Simulation summary

Calculations on BeZn4SeTe4 (space group Imm2) with GGA-PBEsol yield a hole mass (harmonic mean over directions) of 0.236 m_e, a shear modulus (Hill average) of 27.34 GPa, a Young's modulus (Hill average) of 70.33 GPa, a Poisson's ratio (Hill average) of 0.286 and a longitudinal speed of sound in a polycrystal of 4.042 km/s.
Calculations on CoRh₂In (space group Fm3̄m) with DFT-LDA yield a net moment of 0.73 μB/atom.
With AM05, we obtain for In₄Al₃As₂P₅ (space group R3m) (remark: doubtful: it includes the strain energy of another functional's geometry) an energy of formation of -0.30 eV/atom.
With SevenNet-l3i5 (machine-learned potential), we obtain for B₄N₂PAs (space group R3m) (uniaxially strained by +0.8% along [112̄0]) a volume of 8.7 Å³/atom.
With HSE, we obtain for Nb₅Pd (space group Cmmm) ((010) biaxial strain, ε∥ = +2%, ε⊥ = 0) (remark: without LO-TO splitting) a top optical phonon of 221 cm-1.
With HSE, we obtain for MgCuO₂ (space group Cmme) (uniaxially strained by -3% along [010]) a calculated band gap of 0.00 eV.
Calculations on RhCu2Zn4 (space group I4/mmm) (on the lattice of RhPt2Zn4) with OFR2 yield a density of states within about 0.2 eV of the Fermi level of 0.323 states/eV per atom.
With GGA-PBEsol, we obtain for SrBaSi (space group P4₂/mmc) a shear modulus (Hill average) of 12.58 GPa, a Young's modulus (Hill average) of 32.37 GPa, an elastic constant C11 of 41.80 GPa, an elastic constant C12 of 23.14 GPa, an elastic constant C13 of 11.77 GPa and an elastic constant C33 of 51.08 GPa.
With HISS, we obtain for TiGeO₄ (space group I4̄m2) a volume of 10.7 Å³/atom.
With r2SCAN+D3(BJ), we obtain for HfSSe (space group P3m1) ((0001) in-plane biaxial strain of -1%) a volume of 23.4 Å³/atom.
Calculations on Hf₂Ti₃NbN₆ (space group P6̄m2) with HSE yield a calculated band gap of 0.00 eV.
Calculations on WMoRhPt (space group Pmmm) with DFT-LDA yield a density of states within about 0.2 eV of the Fermi level of 0.686 states/eV per atom and a mean Fermi velocity of 4.658 10⁵ m/s.